Simulation summary

PBEsol run on SrMg2H6 in P-31m, -2.25% biaxial (11-20) strain at constant perpendicular cell length finished: ΔE vs. the undeformed cell = 4.024 meV atom⁻¹, mean in-plane stress (negative in compression) = -2.148 GPa
rVV10 run on SnZrS3Se in Cm finished: calculated band gap = 0.00 eV
PET-OMAD-S (machine-learned potential) run on VRu2Zn in P4/mmm, at 4 gigapascals finished: minimum optical phonon frequency ω_min at the Γ point (imaginary modes negative) = 146.3 1/cm
r2SCAN run on Zr2NbB6 in P6/mmm finished: calculated band gap = 0.00 eV